Computed values

A (110)-oriented slab of HgTe (about 7 Å thick) was studied in r²SCAN, where its ionisation energy equals 5.2 eV.